Calculated properties

compound & space group & experiment & theory & net moment [μB/atom] \\
\hline
dicobalt boride (Co$_2$B) & I4/mcm & saturation moment per atom = 0.507 μB (Al2Cu type, bulk magnetic measurements) & MS-B86bl & 0.84 \\
BaEuIr2Ge6 & Amm2 & - & DFT-PBEsol & 0.67 \\